Within DFT-r2SCAN, a (11-22) grain boundary in ruthenium with oxygen occupying interstitial position 1 is found to have a GB segregation energy E_seg per defect of -0.376 eV, a grain boundary energy (GBE) of 0.53 J/m², an excess volume ΔV/A of 0.342 Å and an area-specific resistance (ASR) of 0.5447 fΩ m². a (10-13) grain boundary in Ru with its roomy atom taken out and its tight atom taken out, in a 2-fold cell was studied in r²SCAN (our DFT code, on a learned potential's structure), where its area-specific resistance (ASR) equals 0.6006 fΩ m². a Σ3(112) grain boundary in Cu with C in hole 1, in a 4-fold cell was studied in DFT-r2SCAN, where its GB segregation energy E_seg per defect equals -0.713 eV, its grain boundary energy (GBE) equals 0.496 J/m², its excess volume ΔV/A equals 0.211 Å and its area-specific resistance (ASR) equals 0.2965 fΩ m². Within DFT-HSE06, Te migration along As–Si⁴⁺–CH2 (As and CH2 each substituting for O) in amorphous SiO2 (model E, around site 31, Si–O–Si angles 120° and 120°) is found to have a formation energy E_f relative to the atom in bulk crystalline Si of -1.74 eV, a hop reaction energy (EFS − EIS) of 1.56 eV and a migration barrier height ΔEm of 3.54 eV. the insertion of AlCl into the H3SiH2Si–Cl bond was studied in CCSD(T) at the basis limit, where its well depth of the reactant complex equals 13.97 kJ mol⁻¹, its activation barrier for insertion equals 56.04 kJ mol⁻¹ and its energy change of the reaction equals -146.34 kJ mol⁻¹. Within PET-MAD (a learned potential), Ga hopping along Si⁰-Si²⁺-O at a Si(110)/SiO2 interface, model A (entry 2: Si-Si 2.34 Å, Si-O-Si 128°) at -1.2% strain is found to have a hop reaction energy (EFS − EIS) of 0.343 eV and a migration barrier height ΔEm of 1.20 eV. Within PET-MAD (a learned potential), O/Pt(111) (ε = +4%) is found to have an adsorption energy of oxygen at a coverage of 1/4 ML of -2.41 eV, an adsorption energy E_ads of the O added between 1/4 and 1/2 ML of -1.84 eV, an incremental adsorption energy of O from 1/2 to 1 ML coverage of -0.918 eV and an O–surface stretching frequency at 1/4 ML of 392 cm⁻¹. the Σ3(112) GB of W with N_i at site 1 and S_W at the loose site (2× cell) was studied in PET-MAD (a learned potential), where its GB segregation energy E_seg per defect equals -1.67 eV and its excess volume ΔV/A equals 0.925 Å. the As impurity occupying Si site 3 in atomic plane 1 of an amorphous Ti0.50(Si,Ge)0.50 contact to Si0.5Ge0.5 (sample 16, neighbouring atoms: 2 Ti, 1 Ge and 2 Si) was studied in PET-MAD (a learned potential, unrelaxed), where its impurity segregation energy from the bulk equals -0.796 eV. Within the mean of r²SCAN and BEEF-vdW, chemisorbed O on 1 ML of Ir on Ru-covered Os(0001) is found to have an adsorption energy of oxygen at a coverage of 1/4 ML of -1.53 eV, an adsorption energy E_ads of the O added between 1/4 and 1/2 ML of -1.03 eV, an incremental adsorption energy of O from 1/2 to 1 ML coverage of -0.0842 eV and an energy of interchanging the first and second layers of the O-covered surface of -0.18 eV atom⁻¹. a-Ti0.50Si0.50/Si (contact sample 11, dopant: In_Si, plane 3, site 1, NN: 4 Si) was studied in r²SCAN (VASP, relaxed, spin orbit: False), where its impurity segregation energy from the bulk equals -0.75 eV, its n-SBH change equals 0.156 eV and its volume increase due to the dopant equals 2.58 Å³. Within kinetic Monte Carlo on r²SCAN (VASP), oxygen on W(110), after 3 L of O2 at 300 K is found to have an O* coverage of 0.089 ML. F3Si–OH + 2 HF was studied in CCSD(T) at the basis limit, where its reaction barrier height ΔE‡ equals 0.120 eV and its reaction energy ΔE equals -0.317 eV. Within r²SCAN (VASP, relaxed, spin orbit: False), Sb for Si in plane 4 (site 1, with 3 Ge and 1 Si as neighbours) at a contact of amorphous Ti0.50(Si,Ge)0.50 on Si0.5Ge0.5, sample 9 is found to have an impurity segregation energy from the bulk of -0.356 eV, an n-SBH change of -0.589 eV and a volume increase due to the dopant of 12.3 Å³. Cu Σ3(112) GB + V_Cu (loose site, 2× cell) was studied in PET-MAD (a learned potential), where its GB segregation energy E_seg per defect equals -0.123 eV, its grain boundary energy (GBE) equals 1.20 J/m² and its excess volume ΔV/A equals 0.427 Å. the B-doped Ru (11-22) GB (interstitial positions 1, 2 and 3 occupied) was studied in PET-MAD (a learned potential), where its GB segregation energy E_seg per defect equals -1.06 eV and its excess volume ΔV/A equals 0.808 Å. Within r²SCAN (our DFT code, relaxing), a (10-12) grain boundary in Ru with C in hole 2 and C for its tight atom is found to have a GB segregation energy E_seg per defect of -0.51 eV, an excess volume ΔV/A of 0.790 Å and an area-specific resistance (ASR) of 0.8664 fΩ m². the second configuration of the Ir Σ7(123) GB with Si segregated to interstitial site 3 was studied in DFT-r2SCAN, where its GB segregation energy E_seg per defect equals -1.94 eV, its grain boundary energy (GBE) equals 0.768 J/m², its excess volume ΔV/A equals 0.667 Å and its area-specific resistance (ASR) equals 0.72 fΩ m². Within r²SCAN (our DFT code, relaxing), Ir Σ11(113) GB + P_Ir at the loose site is found to have a GB segregation energy E_seg per defect of -1.68 eV, a grain boundary energy (GBE) of -1.60 J/m², an excess volume ΔV/A of 1.29 Å and an area-specific resistance (ASR) of 1.273 fΩ m². Within PET-MAD (a learned potential), O hopping along C(for Si²⁺)-Si³⁺-O at a Si(001)/SiO2 interface, model B (entry 16: Si-Si 2.32 Å, Si-O-Si 138°) at -4.0% strain with charge +1 is found to have a formation energy referenced to the atom in crystalline Si and the host in the same charge state of -0.923 eV and a hop reaction energy (EFS − EIS) of 6.08 eV. Within BEEF-vdW (Quantum ESPRESSO), the O/Re(0001) adsorption system is found to have an adsorption energy of oxygen at a coverage of 1/4 ML of -3.57 eV, an adsorption energy E_ads of the O added between 1/4 and 1/2 ML of -3.50 eV, an incremental adsorption energy of O from 1/2 to 1 ML coverage of -3.20 eV and a work function change at 1/4 ML of 0.25 eV. the pathway for CHF insertion into the H3C-SiH3 bond was studied in CCSD(T) at the basis limit, where its activation barrier for insertion equals 18.99 kJ mol⁻¹, its energy change of the reaction equals -324.18 kJ mol⁻¹ and its singlet–triplet separation of the inserting reagent equals 66.52 kJ mol⁻¹. the P dopant occupying Si site 3 in the film of an a-Ti0.50(Si,Ge)0.50-on-Si0.5Ge0.5 contact (coordination 3 Ti + 1 Ge + 2 Si, sample 17) was studied in r²SCAN (VASP, relaxed), where its impurity segregation energy from the bulk equals -0.919 eV, its n-SBH change equals -0.0118 eV and its volume increase due to the dopant equals -2.34 Å³. a Σ = 3 (111) boundary in iridium with one F_Ir (large-volume site) and one B_Ir (small-volume site) per 2× cell was studied in PET-MAD (a learned potential), where its GB segregation energy E_seg per defect equals -0.852 eV, its grain boundary energy (GBE) equals -2.03 J/m² and its excess volume ΔV/A equals 1.74 Å. Within PET-MAD (a learned potential), carbon migration along the Si⁰–Si³⁺–O pathway in model A of the interface between (110) silicon and SiO2 (entry 8, with Si–Si bond length 2.34 Å and Si–O–Si bond angle 134°) under an applied strain of +4.0% is found to have a formation energy E_f relative to the atom in bulk crystalline Si of 0.843 eV and a hop reaction energy (EFS − EIS) of 3.27 eV. the Mo Σ5(100) twist boundary (model 2) was studied in LDA (Quantum ESPRESSO, on a learned potential's structure, mesh ang: 41), where its grain boundary energy (GBE) equals 2.57 J/m². Within PET-MAD (a learned potential), Si hopping along Si⁰-Si²⁺-O at a Si(110)/SiO2 interface, model D (entry 25: Si-Si 2.35 Å, Si-O-Si 134°) at +3.0% strain is found to have a hop reaction energy (EFS − EIS) of -0.581 eV and a migration barrier height ΔEm of 0.317 eV. oxygen chemisorbed on a one-atom-thick nickel overlayer on the (0001) face of ruthenium at -2.5 percent strain was studied in the mean of r²SCAN and BEEF-vdW, where its adsorption energy of oxygen at a coverage of 1/4 ML equals -2.58 eV, its adsorption energy E_ads of the O added between 1/4 and 1/2 ML equals -1.98 eV, its incremental adsorption energy of O from 1/2 to 1 ML coverage equals -0.594 eV, its work function change at 1/4 ML equals 0.77 eV, its O–surface stretching frequency at 1/4 ML equals 438 cm⁻¹ and its energy of interchanging the first and second layers of the O-covered surface equals 0.21 eV atom⁻¹. Al-doped a-Ti0.62Si0.38/Si contact sample 2 (dopant on Si site 2, layer 1, coordination: 3 Ti + 4 Si) was studied in r²SCAN (VASP, relaxed), where its impurity segregation energy from the bulk equals -1.69 eV, its n-SBH change equals 0.108 eV and its volume increase due to the dopant equals 2.98 Å³. Within r²SCAN (VASP, unrelaxed), a-Ti0.50Ge0.50/Ge (contact sample 1, dopant: Sn_Ge, plane 2, site 2, NN: 4 Ge) is found to have an impurity segregation energy from the bulk of -0.158 eV and an n-SBH change of 0.000585 eV. Within PET-MAD (a learned potential), O2 on Rh_ML/Ir(111) (θO = 3/8 ML, O adjacent to the pair) is found to have an O2 dissociation barrier of 0.00 eV and a ΔE for dissociative adsorption of O2 of -4.12 eV. the P-doped a-Ti0.50Si0.50/Si contact (wide-cell sample 3, dopant on Si site 3 in plane 5, with 4 Si neighbors) was studied in PET-MAD (a learned potential, unrelaxed), where its impurity segregation energy from the bulk equals 0.0275 eV.